Calculated properties

1. Si(111), with one H on each top Si atom, etch step (*Si)3Si(OCH3) + H2O(g) → (*Si)2Si(OCH3)(OH) + *SiH (H2O breaking the Si-Si back bond), 1.15 nm² cell: HSE06-D3(BJ)//r²SCAN+rVV10 with a CCSD(T) cluster correction (remark: r2SCAN+rVV10 missed its lab check on barriers) Ea (from the adsorbed state) 2.16 eV, saddle-point energy relative to the separated-reactant asymptote 1.91 eV, reverse activation energy 1.92 eV
2. gaseous P(OMe), name: methoxophosphorus: binary-encounter-Bethe (BEB) theory on G0W0 levels//ωB97X-D3(BJ) (remark: not checked against measurements) total electron impact ionisation cross-section at 10 eV 0.293 Å², total electron impact ionisation cross-section at 12 eV 0.721 Å², total electron impact ionisation cross-section at 15 eV 1.61 Å², total electron impact ionisation cross-section at 20 eV 3.34 Å², total electron impact ionisation cross-section at 30 eV 5.90 Å², total electron impact ionisation cross-section at 50 eV 7.93 Å²
3. BN (space group F-43m), Si on B's site next to a vacancy of N, charge 0, spin 1, about C3v symmetry, nucleus: B with 4 N at 1.56 to 1.58 Å, 4.66 Å from the atom with the most spin, mean of 3 alike: HSE06 hybrid DFT (remark: in a test radical the isotropic part was over 25% off the all-electron value) isotropic ¹¹B hyperfine coupling constant 2.98 MHz, A_dip(¹¹B) (A∥ = A_iso + 2A_dip) 0.53 MHz
4. bare (100) face of MgO, surface Mg atom (bonded to 3 O, and to F of the adsorbate; 0.6 Å above the adsorbate-free surface's top heavy atom) beside reacted XeF2 (split into Xe (with no bond to the surface) and 2 × F (on Mg)), coverage 0.71 × 10¹⁴ cm⁻²: HSE06 ΔSCF on r²SCAN+rVV10 geometries (remark: its lab check passed, but had no case like this; other products may be lower) Mg 2p3/2 relative binding energy (substrate line set to zero) 1.34 eV